Computed values

Within HSE06 on r²SCAN+rVV10 geometries, centrosymmetric orthorhombic (Pbcn) HfO2 with Sn dopants on 18.8% of the metal sites (no applied stress, one SQS realization with cell contents Hf26Sn6O64) (remark: not checked against measurements) is found to have a calculated energy band gap (counting any defect levels) of 5.72 eV.
calcium-doped HfO2 in the polar Pca2_1 phase, Ca on 3.12% of cation sites with compensating V_O on 1.56% of O sites ((111) film, +2% biaxial strain, one Hf31CaO63 SQS) was studied in HSE06 on r²SCAN+rVV10 geometries (remark: not checked against measurements), where its calculated energy band gap (counting any defect levels) equals 5.22 eV.